Calculated properties

[GGA-PBE] tetragonal zinc germanium diarsenide (P-4m2): energy per atom referenced to the I-42d structure = 26.31 meV/atom